SnO2 (P42/mnm) with H on 3.12% of the O sites (1.7×10²¹ cm⁻³), periodic array of neutral dopants, at the undoped r2SCAN lattice, no spin-orbit coupling; r²SCAN (remark: not checked against measurements; the mass is rough, as the band is strongly mixed); v_doped/v_undoped (band velocity at the Fermi surface, supercell folding corrected): 0.72
3C polytype of SiC (F-43m) in which nitrogen substitutes for 0.926% of the silicon atoms (4.5×10²⁰ dopants per cm³), periodic array of neutral dopants, at the undoped r2SCAN lattice, site symmetry 3m, no spin-orbit coupling; r²SCAN (remark: not checked against measurements); CB velocity ratio (doped/undoped, corrected for zone folding, at the E_F expected for 1 e⁻ per dopant): 0.91; spectral weight retained by the unfolded CB at the energy that one electron per dopant would fill it to: 87 %; N-derived fraction of the conduction band (CB) at the nominal Fermi level for one electron per impurity: 3.0 %; percentage contribution of the replaced atom to the undoped conduction band, at the level it would fill to if each dopant gave one electron: 0.6 %
Bi-doped 3C-SiC (F-43m) with 3.12% of the C sites substituted (1.5×10²¹ cm⁻³), periodic array of neutral dopants, at the undoped r2SCAN lattice, no spin-orbit coupling; r²SCAN (remark: not checked against measurements; the mass is rough, as the band is strongly mixed); v_doped/v_undoped (band velocity at the Fermi surface, supercell folding corrected): 1.03
tetragonal SnO2 (P42/mnm) doped with 8.6×10²⁰ cm⁻³ Nb (3.12% of the Sn sites), periodic array of neutral dopants, at the undoped r2SCAN lattice, no spin-orbit coupling; LAK on r2SCAN geometries (remark: not checked against measurements; dopant states pin the Fermi level, so the carrier count is an estimate); band velocity relative to the undoped band's (corrected for the array's band folding, conduction band, at the level that 0.5 electrons per dopant would reach): 0.97; spectral weight kept by the unfolded band (conduction band, at the level that 0.5 electrons per dopant would reach): 96 %; share of the band on Nb (conduction band, at the level that 0.5 electrons per dopant would reach): 0.3 %; share of the band on the replaced atom before doping (conduction band, at the level that 0.5 electrons per dopant would reach): 1.8 %
GaN (P63mc) with Si on 6.25% of the Ga sites (2.7×10²¹ cm⁻³), periodic array of neutral dopants, at the undoped r2SCAN lattice, no spin-orbit coupling; LAK on r2SCAN geometries (remark: not checked against measurements); v_doped/v_undoped (band velocity at the Fermi surface, supercell folding corrected): 0.97; Bloch character of the unfolded band at the Fermi energy: 91 %; Si-projected weight of the band at E_F: 2.7 %; contribution of the replaced host atom to the band at the Fermi surface before doping: 2.3 %
Al-substituted Si3Ge (P-4m2, 2.08% of Ge atoms replaced, dopant density 2.5×10²⁰ cm⁻³), ordered alloy, periodic array of neutral dopants, at the undoped r2SCAN lattice, no spin-orbit coupling; TASK on r2SCAN geometries (remark: not checked against measurements); v_doped/v_undoped (band velocity at the Fermi surface, supercell folding corrected): 0.98; Bloch character of the unfolded band at the Fermi energy: 95 %; Al-projected weight of the band at E_F: 1.3 %; contribution of the replaced host atom to the band at the Fermi surface before doping: 0.7 %
InAs (F-43m) at a substitutional Cd doping level of 5.6×10²⁰ cm⁻³ (In-site dopant fraction x = 3.12%), periodic array of neutral dopants, at the undoped r2SCAN+rVV10 lattice, no spin-orbit coupling; r²SCAN (remark: not checked against measurements); v_doped/v_undoped (band velocity at the Fermi surface, supercell folding corrected): 0.99; Bloch character of the unfolded band at the Fermi energy: 95 %; Cd-projected weight of the band at E_F: 2.3 %; contribution of the replaced host atom to the band at the Fermi surface before doping: 0.8 %
silicon-doped germanium (Fd-3m) with a substitutional dopant concentration of 8.1×10²⁰ cm⁻³ (1.85 at.%), periodic array of neutral dopants, at the undoped r2SCAN lattice, no spin-orbit coupling, conduction band edge taken at L; r²SCAN (remark: not checked against measurements); CB velocity ratio (doped/undoped, corrected for zone folding, at the E_F expected for 1 e⁻ per dopant): 0.99; spectral weight retained by the unfolded CB at the energy that one electron per dopant would fill it to: 100 %; Si-derived fraction of the conduction band (CB) at the nominal Fermi level for one electron per impurity: 1.8 %; percentage contribution of the replaced atom to the undoped conduction band, at the level it would fill to if each dopant gave one electron: 1.9 %
bulk SiGe (F-43m) in which Ga substitutes for 6.25% of the Ge (N_Ga = 1.5×10²¹ cm⁻³), ordered alloy, periodic array of neutral dopants, at the undoped r2SCAN lattice, no spin-orbit coupling; HSE06 on r2SCAN geometries (remark: not checked against measurements); v_doped/v_undoped (band velocity at the Fermi surface, supercell folding corrected): 1.01; Bloch character of the unfolded band at the Fermi energy: 87 %; Ga-projected weight of the band at E_F: 7.5 %; contribution of the replaced host atom to the band at the Fermi surface before doping: 3.7 %
bulk InAs (F-43m) in which Se substitutes for 6.25% of the As (N_Se = 1.1×10²¹ cm⁻³), periodic array of neutral dopants, at the undoped r2SCAN+rVV10 lattice, no spin-orbit coupling; r²SCAN (remark: not checked against measurements); v_doped/v_undoped (band velocity at the Fermi surface, supercell folding corrected): 1; Bloch character of the unfolded band at the Fermi energy: 95 %; Se-projected weight of the band at E_F: 3.9 %; contribution of the replaced host atom to the band at the Fermi surface before doping: 2.8 %
4H-SiC (P63mc) with B on 1.56% of the Si sites (7.6×10²⁰ cm⁻³), periodic array of neutral dopants, site beside 4 C (hexagonal), at the undoped r2SCAN lattice, site symmetry 3m, no spin-orbit coupling; r²SCAN (remark: not checked against measurements; another form is close in energy, and other methods may prefer it); v_doped/v_undoped (band velocity at the Fermi surface, supercell folding corrected): 1; Bloch character of the unfolded band at the Fermi energy: 88 %; B-projected weight of the band at E_F: 1.4 %; contribution of the replaced host atom to the band at the Fermi surface before doping: 0.4 %
GaN (space group P63mc) doped with 2.7×10²¹ cm⁻³ Mg (6.25% of the Ga sublattice), periodic array of neutral dopants, at the undoped r2SCAN lattice, no spin-orbit coupling; TASK on r2SCAN geometries (remark: not checked against measurements; the mass is rough, as the band is strongly mixed); v_doped/v_undoped (band velocity at the Fermi surface, supercell folding corrected): 0.80
crystalline InGaZnO4 (R3m) at a substitutional Sc doping level of 3.1×10²¹/cm³ (Ga-site fraction 25%), crystal with Ga and Zn in separate layers, periodic array of neutral dopants, at the undoped r2SCAN lattice, no spin-orbit coupling; LAK on r2SCAN geometries (remark: not checked against measurements); CB velocity ratio (doped/undoped, corrected for zone folding, at the E_F expected for 1 e⁻ per dopant): 1.02; spectral weight retained by the unfolded CB at the energy that one electron per dopant would fill it to: 92 %; Sc-derived fraction of the conduction band (CB) at the nominal Fermi level for one electron per impurity: 1.4 %; percentage contribution of the replaced atom to the undoped conduction band, at the level it would fill to if each dopant gave one electron: 4.5 %
crystalline InGaZnO4 (R3m) at a substitutional Si doping level of 3.1×10²¹/cm³ (Zn-site fraction 25%), crystal with Ga and Zn in separate layers, periodic array of neutral dopants, at the undoped r2SCAN lattice, no spin-orbit coupling; r²SCAN (remark: not checked against measurements); v_doped/v_undoped (band velocity at the Fermi surface, supercell folding corrected): 0.90; Bloch character of the unfolded band at the Fermi energy: 79 %; Si-projected weight of the band at E_F: 1.4 %; contribution of the replaced host atom to the band at the Fermi surface before doping: 1.9 %
GaAs (F-43m) with Si on 6.25% of the Ga sites (1.4×10²¹ cm⁻³), periodic array of neutral dopants, at the undoped r2SCAN lattice, no spin-orbit coupling; r²SCAN (remark: not checked against measurements); v_doped/v_undoped (band velocity at the Fermi surface, supercell folding corrected): 0.99; Bloch character of the unfolded band at the Fermi energy: 92 %; Si-projected weight of the band at E_F: 6.8 %; contribution of the replaced host atom to the band at the Fermi surface before doping: 3.9 %
InAs (F-43m) at a substitutional Tl doping level of 5.6×10²⁰ cm⁻³ (In-site dopant fraction x = 3.12%), periodic array of neutral dopants, at the undoped r2SCAN+rVV10 lattice, no spin-orbit coupling; TASK on r2SCAN geometries (remark: not checked against measurements); CB velocity ratio (doped/undoped, corrected for zone folding, at the E_F expected for 1 e⁻ per dopant): 0.97; spectral weight retained by the unfolded CB at the energy that one electron per dopant would fill it to: 85 %; Tl-derived fraction of the conduction band (CB) at the nominal Fermi level for one electron per impurity: 8.3 %; percentage contribution of the replaced atom to the undoped conduction band, at the level it would fill to if each dopant gave one electron: 1.8 %
Sn-substituted beta-Ga2O3 (C2/m, Ga-site fraction 2.5%, dopant concentration 9.5×10²⁰ cm⁻³), periodic array of neutral dopants, site beside 6 O, at the undoped r2SCAN lattice, no spin-orbit coupling; TASK on r2SCAN geometries (remark: not checked against measurements); v_doped/v_undoped (band velocity at the Fermi surface, supercell folding corrected): 0.99; Bloch character of the unfolded band at the Fermi energy: 94 %; Sn-projected weight of the band at E_F: 5.8 %; contribution of the replaced host atom to the band at the Fermi surface before doping: 1.3 %
SnO2 (P42/mnm) with Sb on 3.12% of the Sn sites (8.6×10²⁰ cm⁻³), periodic array of neutral dopants, at the undoped r2SCAN lattice, no spin-orbit coupling; r²SCAN (remark: not checked against measurements); v_doped/v_undoped (band velocity at the Fermi surface, supercell folding corrected): 1; Bloch character of the unfolded band at the Fermi energy: 94 %; Sb-projected weight of the band at E_F: 5.9 %; contribution of the replaced host atom to the band at the Fermi surface before doping: 1.7 %
B-doped 3C-SiC (F-43m) with 3.7% of the C sites substituted (1.8×10²¹ cm⁻³), periodic array of neutral dopants, at the undoped r2SCAN lattice, no spin-orbit coupling; TASK on r2SCAN geometries (remark: not checked against measurements; its carriers are neither clearly free nor bound); band velocity relative to the undoped band's (corrected for the array's band folding, valence band, at the level that one hole per dopant would reach): 0.94; retained spectral weight of the unfolded valence band at the energy corresponding to one hole per dopant: 64 %; share of the band on B (valence band, at the level that one hole per dopant would reach): 16 %; share of the band on the replaced atom before doping (valence band, at the level that one hole per dopant would reach): 2.7 %
Si (Fd-3m) substitutionally doped with 1.5×10²¹ cm⁻³ Ge (3.12 at.%), periodic array of neutral dopants, at the undoped r2SCAN lattice, no spin-orbit coupling; LAK on r2SCAN geometries (remark: not checked against measurements); CB velocity ratio (doped/undoped, corrected for zone folding, at the E_F expected for 1 e⁻ per dopant): 1; spectral weight retained by the unfolded CB at the energy that one electron per dopant would fill it to: 99 %; Ge-derived fraction of the conduction band (CB) at the nominal Fermi level for one electron per impurity: 3.7 %; percentage contribution of the replaced atom to the undoped conduction band, at the level it would fill to if each dopant gave one electron: 3.1 %
4H polytype of SiC (P6₃mc) with arsenic substituted for 2.78% of its carbon atoms (1.3×10²¹ dopants per cm³), periodic array of neutral dopants, site beside 4 Si (hexagonal), at the undoped r2SCAN lattice, site symmetry 3m, no spin-orbit coupling; TASK on r2SCAN geometries (remark: not checked against measurements; another form is close in energy, and other methods may prefer it); v_doped/v_undoped (band velocity at the Fermi surface, supercell folding corrected): 0.99; Bloch character of the unfolded band at the Fermi energy: 83 %; As-projected weight of the band at E_F: 2.8 %; contribution of the replaced host atom to the band at the Fermi surface before doping: 0.7 %
cerium-doped SnO2 (space group P42/mnm) with 4.17% of the tin substituted (1.1×10²¹ dopant atoms/cm³), periodic array of neutral dopants, at the undoped r2SCAN lattice, no spin-orbit coupling; TASK on r2SCAN geometries (remark: not checked against measurements); CB velocity ratio (doped/undoped, corrected for zone folding, at the E_F expected for 1 e⁻ per dopant): 0.89; spectral weight retained by the unfolded CB at the energy that one electron per dopant would fill it to: 78 %; Ce-derived fraction of the conduction band (CB) at the nominal Fermi level for one electron per impurity: 7.4 %; percentage contribution of the replaced atom to the undoped conduction band, at the level it would fill to if each dopant gave one electron: 2.3 %
SiGe (F-43m) with Ga on 0.926% of the Ge sites (2.2×10²⁰ cm⁻³), ordered alloy, periodic array of neutral dopants, at the undoped r2SCAN lattice, no spin-orbit coupling; LAK on r2SCAN geometries (remark: not checked against measurements); v_doped/v_undoped (band velocity at the Fermi surface, supercell folding corrected): 0.99; Bloch character of the unfolded band at the Fermi energy: 94 %; Ga-projected weight of the band at E_F: 1.9 %; contribution of the replaced host atom to the band at the Fermi surface before doping: 0.5 %
bulk GaAs (F-43m) in which Al substitutes for 6.25% of the Ga (N_Al = 1.4×10²¹ cm⁻³), periodic array of neutral dopants, at the undoped r2SCAN lattice, no spin-orbit coupling; LAK on r2SCAN geometries (remark: not checked against measurements); CB velocity ratio (doped/undoped, corrected for zone folding, at the E_F expected for 1 e⁻ per dopant): 0.99; spectral weight retained by the unfolded CB at the energy that one electron per dopant would fill it to: 98 %; Al-derived fraction of the conduction band (CB) at the nominal Fermi level for one electron per impurity: 1.9 %; percentage contribution of the replaced atom to the undoped conduction band, at the level it would fill to if each dopant gave one electron: 3.9 %
arsenic-doped germanium (Fd-3m) with a substitutional dopant concentration of 6.8×10²⁰ cm⁻³ (1.56 at.%), periodic array of neutral dopants, at the undoped r2SCAN lattice, no spin-orbit coupling, conduction band edge taken at L; r²SCAN (remark: not checked against measurements); v_doped/v_undoped (band velocity at the Fermi surface, supercell folding corrected): 0.96; Bloch character of the unfolded band at the Fermi energy: 87 %; As-projected weight of the band at E_F: 6.3 %; contribution of the replaced host atom to the band at the Fermi surface before doping: 1.6 %
SiGe (F-43m) at a substitutional Sb doping level of 7.3×10²⁰ cm⁻³ (Ge-site dopant fraction x = 3.12%), ordered alloy, periodic array of neutral dopants, at the undoped r2SCAN lattice, no spin-orbit coupling; TASK on r2SCAN geometries (remark: not checked against measurements); v_doped/v_undoped (band velocity at the Fermi surface, supercell folding corrected): 1.01; Bloch character of the unfolded band at the Fermi energy: 92 %; Sb-projected weight of the band at E_F: 5.5 %; contribution of the replaced host atom to the band at the Fermi surface before doping: 1.6 %
InP (F-43m) with Si on 6.25% of the P sites (1.2×10²¹ cm⁻³), periodic array of neutral dopants, at the undoped r2SCAN+rVV10 lattice, no spin-orbit coupling; LAK on r2SCAN geometries (remark: not checked against measurements; the mass is rough, as the band is strongly mixed); v_doped/v_undoped (band velocity at the Fermi surface, supercell folding corrected): 1.03
W-substituted beta-Ga2O3 (C2/m, Ga-site fraction 1.67%, dopant concentration 6.3×10²⁰ cm⁻³), periodic array of neutral dopants, site beside 6 O, at the undoped r2SCAN lattice, site symmetry m, no spin-orbit coupling; TASK on r2SCAN geometries (remark: not checked against measurements); CB velocity ratio (doped/undoped, corrected for zone folding, at the E_F expected for 1 e⁻ per dopant): 0.99; spectral weight retained by the unfolded CB at the energy that one electron per dopant would fill it to: 98 %; W-derived fraction of the conduction band (CB) at the nominal Fermi level for one electron per impurity: 0.5 %; percentage contribution of the replaced atom to the undoped conduction band, at the level it would fill to if each dopant gave one electron: 0.9 %
antimony-doped silicon (Fd-3m) with a substitutional dopant concentration of 7.7×10²⁰ cm⁻³ (1.56 at.%), periodic array of neutral dopants, at the undoped r2SCAN lattice, no spin-orbit coupling; LAK on r2SCAN geometries (remark: not checked against measurements); v_doped/v_undoped (band velocity at the Fermi surface, supercell folding corrected): 1; Bloch character of the unfolded band at the Fermi energy: 92 %; Sb-projected weight of the band at E_F: 5.9 %; contribution of the replaced host atom to the band at the Fermi surface before doping: 1.6 %
lead-doped SnO2 (space group P42/mnm) with 4.17% of the tin substituted (1.1×10²¹ dopant atoms/cm³), periodic array of neutral dopants, at the undoped r2SCAN lattice, no spin-orbit coupling; LAK on r2SCAN geometries (remark: not checked against measurements); CB velocity ratio (doped/undoped, corrected for zone folding, at the E_F expected for 1 e⁻ per dopant): 0.94; spectral weight retained by the unfolded CB at the energy that one electron per dopant would fill it to: 72 %; Pb-derived fraction of the conduction band (CB) at the nominal Fermi level for one electron per impurity: 19 %; percentage contribution of the replaced atom to the undoped conduction band, at the level it would fill to if each dopant gave one electron: 2.3 %
ZnO (P63mc) with Al on 2.08% of the Zn sites (8.8×10²⁰ cm⁻³), periodic array of neutral dopants, at the undoped r2SCAN lattice, no spin-orbit coupling; LAK on r2SCAN geometries (remark: not checked against measurements); v_doped/v_undoped (band velocity at the Fermi surface, supercell folding corrected): 1; Bloch character of the unfolded band at the Fermi energy: 99 %; Al-projected weight of the band at E_F: 0.5 %; contribution of the replaced host atom to the band at the Fermi surface before doping: 0.9 %
heavily germanium-doped 4H-SiC (P6_3mc) with 1.56% silicon-site substitution (7.6×10²⁰ cm⁻³), periodic array of neutral dopants, site beside 4 C (hexagonal), at the undoped r2SCAN lattice, site symmetry 3m, no spin-orbit coupling; HSE06 on r2SCAN geometries (remark: not checked against measurements; another form is close in energy, and other methods may prefer it); CB velocity ratio (doped/undoped, corrected for zone folding, at the E_F expected for 1 e⁻ per dopant): 1; spectral weight retained by the unfolded CB at the energy that one electron per dopant would fill it to: 99 %; Ge-derived fraction of the conduction band (CB) at the nominal Fermi level for one electron per impurity: 1.2 %; percentage contribution of the replaced atom to the undoped conduction band, at the level it would fill to if each dopant gave one electron: 1.1 %